With N12, we obtain for Zn2Sn2As3Sb [C2] a calculated E_LUMO − E_HOMO of 0.102 eV.